Calculated properties

Calculations on the reaction Si-CH3 + HBr → Si-Br + CH4 of one molecule with one Si-CH3 bond in OSG (SiCOH) with one methyl group per Si atom (modeled as Si22C22O33H66) (at one 1.85 Å bond picked for a low product, with the attacked Si bonded to 2 O and 2 C, and the leaving C to 3 H and 1 Si at angles of 111°, 111° and 112° to the bond, at the transition state) with r2SCAN+rVV10 (remark: the glass is a bond-switching model) yield an imaginary wavenumber ν̃‡ with the spectator glass atoms fixed of 140 1/cm, a distance between the attacked Si and the leaving C of 2.29 angstrom, a d(Si–Br) between the attacked atom and the Br from the molecule of 3.37 angstrom, a distance between the attacking molecule's bromine and the transferring hydrogen of 2.11 angstrom and an interatomic distance between the departing C and the migrating H of 1.19 angstrom.
Calculations on the reaction Ga-O + NH3 → Ga-NH2 + H-O of one molecule with one Ga-O bond in amorphous InGaZnO4 network (at one 1.85 Å bond picked for a low product, with the attacked Ga bonded to 5 O, and the leaving O to 1 Ga and 2 In at angles of 97° and 150° to the bond, at the transition state) with r2SCAN+rVV10 (remark: a learned potential made the glass; other bonds change too; the attacked bond doesn't fully break) yield an imaginary wavenumber ν̃‡ with the spectator glass atoms fixed of 1334 1/cm, a distance between the attacked Ga and the leaving O of 1.94 angstrom, a d(Ga–N) between the attacked atom and the N from the molecule of 2.05 angstrom, a distance between the attacking molecule's nitrogen and the transferring hydrogen of 1.31 angstrom and an interatomic distance between the departing O and the migrating H of 1.27 angstrom.
Calculations on the reaction Si-O + HCl → Si-Cl + H-O of one molecule with one Si-O bond in amorphous SiOCN with 11% H (modelled as Si40O40N18C10H14) (at one 1.6 Å bond picked as typical, with the attacked Si bonded to 4 O, and the leaving O to 2 Si at an angle of 142° to the bond, at the transition state) with r2SCAN+rVV10 (remark: the glass is a bond-switching model; the attacked bond doesn't fully break) yield an imaginary wavenumber ν̃‡ with the spectator glass atoms fixed of 212 1/cm, a distance between the attacked Si and the leaving O of 1.79 angstrom, a d(Si–Cl) between the attacked atom and the Cl from the molecule of 2.30 angstrom, a distance between the attacking molecule's chlorine and the transferring hydrogen of 2.09 angstrom and an interatomic distance between the departing O and the migrating H of 1.01 angstrom.
Calculations on the reaction Si-O + H2S → Si-SH + H-O of one molecule with one Si-O bond in amorphous Si2N2O network (in the transition state, for a 1.64 Å bond chosen as representative, where the Si under attack is bound to 1 O and 3 N and the departing O to 2 Si at 133° to the bond) with r2SCAN+rVV10 (remark: a learned potential made the glass; the attacked bond doesn't fully break) yield an imaginary wavenumber ν̃‡ with the spectator glass atoms fixed of 246 1/cm, a distance between the attacked Si and the leaving O of 1.84 angstrom, a d(Si–S) between the attacked atom and the S from the molecule of 2.44 angstrom, a distance between the attacking molecule's sulfur and the transferring hydrogen of 1.82 angstrom and an interatomic distance between the departing O and the migrating H of 1.04 angstrom.